We ran PBEsol+U on CaO12Pb2Sr3Ti2 (P-4, tetragonal) and found that its electron effective mass is 0.41 m_e.
We ran optB88-vdW on HfTiO4 (Pmn21) (remark: doubtful) and found that its electron effective mass is 1.64 m_e.
When ordered Cd0.5Zn0.5Cl2 (C2/m, monoclinic) is calculated with GLLB-SC, the electron effective mass is 0.43 m_e.
We ran PBE+D3(BJ) on SSb4SeTe4 (Pm, monoclinic) (remark: doubtful) and found that its electron effective mass is 0.18 m_e.
When CsF6KSi (F-43m, cubic) is calculated with DFT (PBEsol), the electron effective mass is 0.54 m_e.
When Al2Ga3In5Sb10 (Pm, monoclinic) is calculated with r2SCAN meta-GGA (remark: doubtful: the gap is so narrow that the bands may be inverted), the electron effective mass is 0.02 m_e.
We ran r2SCAN+D3(BJ)-ATM on AlBGa3InP6 (P1, triclinic) and found that its electron effective mass is 0.37 m_e.
We ran DFT (PBEsol) on InN6Sc3Y2 (Cm, monoclinic) and found that its electron effective mass is 0.34 m_e.